Q: What does vdW-DF3-opt2 give for GaZnRbBr₆ in P312?
A: The calculated band gap is 2.26 eV.

Q: What does PBEsol give for Pt₂CdMgO₆ in R3 (constrained to the MgZnPt₂O₆ lattice)?
A: The lowest optical phonon at the zone centre (negative if imaginary) is 111.1 cm⁻¹.